First-principles data

AgNbO3 in R3c
functional: Meep, on r2SCAN with the gap of HSE06
wire-grid PER at 193 nm: 39.8 dB
wire-grid transmission for the passed polarisation at 193 nm: 26 %

monoclinic In2N4SiZn in Pc, monoclinic
functional: HSE06
calculated energy band gap: 2.23 eV

InSb in F-43m, temperature: 300
functional: Boltzmann equation in PET-MAD, on a structure that the potential relaxed and DFT didn't
mean LTC at 300 K (phonon Boltzmann equation, machine-learned force field): 16.64 W/mK
κL along the highest-κL direction (BTE, MLIP, 300 K): 16.64 W/mK
lattice thermal conductivity along the least conductive direction at 300 K (BTE, machine-learned potential): 16.64 W/mK
MLIP-based Boltzmann-transport lattice thermal conductivity anisotropy (highest/lowest direction) at 300 K: 1.00
average isotopically pure lattice thermal conductivity at 300 K (BTE, machine-learning potential): 16.74 W/mK
average phonon broadening relative to mode frequency at 300 K from the BTE with a machine-learning force field: 0.97 %
experiment: thermal conductivity 15.5 W/(m K)

monoclinic Mg2Se6Zn (10-1) surface in P21/c, monoclinic
functional: r2SCAN+rVV10
E_surf: 0.56 J/m²

monoclinic Ag2MnNiO4 in P2/m, monoclinic, temperature: 300
functional: Boltzmann equation in r2SCAN+U
remark: without scattering by spins
average κ_lat (r2SCAN+U, 300 K): 22.6 W/mK
minimum over directions of the lattice thermal conductivity κl at 300 K from Boltzmann transport using r2SCAN with a Hubbard U correction: 16.30 W/mK
ratio of maximum to minimum directional lattice thermal conductivity at 300 K from the Boltzmann transport equation with r2SCAN+U: 1.68

tetragonal As2Be8GeSe7Si2 in P-4m2, tetragonal
functional: r²SCAN
net magnetization: 0.00 μB/atom

monoclinic Cd2I6Zn in Cm, monoclinic
functional: r²SCAN
mean atomic volume: 37.2 Å³ per atom

monoclinic O3Sc2 in C2/m, monoclinic
functional: r²SCAN
net magnetization: 0.00 μB/atom

monoclinic Hf3O12Pb4Ti in Pc, monoclinic
functional: r²SCAN
remark: with spin-orbit coupling
decomposition energy (negative if stable): 32 meV per atom

monoclinic Mo3O12Y2 in C2/c, monoclinic
functional: r²SCAN
ρ: 4.80 g/cc
decomposition energy (negative if stable): -16 meV per atom
cohesive energy per atom: 6.21 eV atom⁻¹
experiment: Mo3O12Y2 (tetragonal, P-421m): density 4.79 g/cm³

Sc3InO2 in Pmmn
functional: r2SCAN, with independent particles
imaginary refractive index k of the film at 365 nm: 2.10
real part of the film's complex refractive index at 365 nm: 1.65

tetragonal BeCu2GeTe4 in I-4, tetragonal
functional: perturbation theory (r2SCAN)
electronic relative permittivity εel provided to AMSET: 14.0